rev-vdW-DF2 predicts that Al4P3Sb (space group I-42m) (remark: doubtful: it includes the strain energy of another functional's geometry) has a formation energy of -0.50 eV atom⁻¹.
PET-OMat-S (machine-learned potential) predicts that Ba3 Y1 (space group Cmmm) has a formation energy of 0.18 eV atom⁻¹.
LDA gives Be1 Cd1 Te4 Zn2 (space group Cm) (remark: doubtful: it includes the strain energy of another functional's geometry) a formation energy of -0.33 eV atom⁻¹.
LAK predicts that Ni2 Pt3 Ru1 (space group P3m1) (remark: doubtful: it includes the strain energy of another functional's geometry) has a formation energy of 0.01 eV atom⁻¹.